* gas-phase reaction WCl5(NHMe) → WCl5 + NHMe: PBE0-D3(BJ) initial-state W-N bond length for the ligand that is lost 1.933 Å, total Wiberg-Mayer bond order to the leaving ligand 1.14, relaxed force constant of the bond that breaks 369 N/m, QTAIM charge of the leaving ligand in the reactant -0.22 e, electronic dissociation energy to frozen fragments 327 kJ/mol
* the gas-phase reaction W(CO)5(NMe3) → W(CO)5 + NMe3: PBE0-D3(BJ) initial-state W-N bond length for the ligand that is lost 2.379 Å, total Wiberg-Mayer bond order to the leaving ligand 0.27, relaxed force constant of the bond that breaks 104 N/m, QTAIM charge of the leaving ligand in the reactant 0.10 e, electronic dissociation energy to frozen fragments 165 kJ/mol
* gas-phase reaction WF5(NHtBu) → WF5 + NHtBu: PBE0-D3(BJ) initial-state W-N bond length for the ligand that is lost 1.923 Å, total Wiberg-Mayer bond order to the leaving ligand 1.14, relaxed force constant of the bond that breaks 421 N/m, QTAIM charge of the leaving ligand in the reactant -0.26 e, electronic dissociation energy to frozen fragments 432 kJ/mol